Computed values

crystal	space group	case	functional	mean width of the phonons, as a share of their frequency, at 300 K by the Boltzmann equation in r2SCAN+U [%]	share of the lattice thermal conductivity that is tunnelling between modes at 300 K by the Boltzmann equation in r2SCAN+U [%]
Mn2FeCr3O8	R-3m	temperature: 300	Boltzmann equation in r²SCAN+U	0.80	1.23